compound	symmetry	method	magnetocrystalline anisotropy constant [MJ/m³]	magnetocrystalline energy [meV per magnetic atom]
Ta-Co compound TaCo	Pnma	r2SCAN with spin–orbit coupling	1.67	0.30